Computed values

[LDA] CaPbTe2, (11-20) film, about 9 Å thick ({110} on the underlying cubic axes): ionization potential = 4.82 eV
[PBEsol] SnSi2Ge3 [Imm2], (010) surface, 18.2 Å film, hydrogen-capped: ionization potential = 4.14 eV
[HSE06@PBE] AlGaN2 [P3m1], (11-20) facet, 7.9 Å thick film: ionization potential = 6.58 eV
[PBE+D3] Zn2SeTe [P3m1], (11-20) surface, 4.1 Å film: ionization potential = 5.75 eV